DFT results

Task: estimate the r2SCAN result for the (010) surface of ScCu [Cmcm].
Answer: workfunction 3.53 eV

Task: estimate the r2SCAN result for Cu1 In2 Sn2(110) [P4bm, #100].
Answer: workfunction 4.17 eV